First-principles data

The 14 non-hydroxyl O atoms (those within 4 Å of the defect) at interstitial H (charge -1; as a hydroxyl; nearest metals Ga at 2.5 Å, Ga at 2.5 Å, Ga at 2.7 Å, Ga at 2.9 Å and Ga at 3.1 Å) in non-crystalline Ga2O3 was studied in r²SCAN (remark: not checked against measurements; a learned potential made the glass; metals trap two of the electrons; without the cell's charged background, about 0.2 eV higher per unit of positive charge), where its average initial-state O 1s BE shift vs. the same atoms in the defect-free cell equals 0.04 eV.
An O atom (bonded to 1 Ga and 3 Zn; to 2 Ga and 2 Zn without the defect; 1.87 Å from the defect) at an O vacancy (charge +2; the missing O was bonded to 4 Zn; nearest metals Zn at 1.9 Å, Zn at 2.1 Å, Zn at 2.4 Å, Zn at 3.0 Å and Zn at 3.3 Å) in amorphous gallium-zinc oxide (1:2 Ga:Zn) was studied in r²SCAN (remark: not checked against measurements; a learned potential made the glass; without the cell's charged background, about 0.2 eV higher per unit of positive charge; with the core hole its sign may differ), where its initial-state chemical shift of the O 1s binding energy from its mean in the defect-free film equals 0.40 eV and its O 1s binding energy shift in the initial-state approximation, relative to the same atom without the defect equals 0.38 eV.